First-principles data

Compound	Space group	Theory	Remark	Bulk-to-shear modulus ratio	Longitudinal sound velocity [km s⁻¹]	Shear wave velocity [km s⁻¹]	v_m [km s⁻¹]	Characteristic Debye temperature Θ [K]	Amorphous limit of the lattice thermal conductivity [W/(m K)]
orthorhombic Ca2Ni9Ga	Cmmm, no. 65	DFT (r2SCAN)	metallic, and in good metals electrons carry most of the heat	2.02	5.73	3.13	3.49	435	1.2